Computed values

According to r2SCAN meta-GGA, a (0001)-oriented surface of indium titanium nitride In$_2$Ti$_6$N$_7$ in P6$_3$/mmc has a surface energy of 0.34 J/m².
According to r2SCAN meta-GGA, a (110)-oriented surface of nickel oxide Ni$_4$O$_3$ in P2/m (slab: large) has an adsorption energy of SH by r2SCAN of -1.51 eV.
According to r2SCAN meta-GGA, the sodium strontium phosphide NaSrP in F$\bar{4}$3m has a shear modulus of 20 GPa and a Young's modulus of 51 GPa.
According to HSE06 hybrid DFT, CsBaTa$_2$O$_6$F in P4/mmm has a volume of 16.4 Å³ per atom.
At the r2SCAN meta-GGA level, the barium titanium oxide Ba$_2$Ti$_5$O$_9$ in P4/mmm (remark: the magnetic order is undecided) shows a net moment of 0.02 μB per atom.
According to r2SCAN meta-GGA, a (102)-oriented surface of europium nickel arsenide EuNi$_2$As$_2$ in P4/nmm has a work function of 3.92 eV.
According to r2SCAN meta-GGA, Ga$_3$AlTa$_2$Sb$_2$O$_{16}$ in P2 has a theoretical band gap of 3.25 eV.
According to r2SCAN meta-GGA, CsSc$_4$Ir$_{12}$Be$_2$Ge$_2$ in I4/mmm has a density of 13.00 g/cm³, an energy above competing phases of 177 meV/atom, a cohesive energy of 6.14 eV/atom and a states at Fermi level of 0.42 per eV per atom.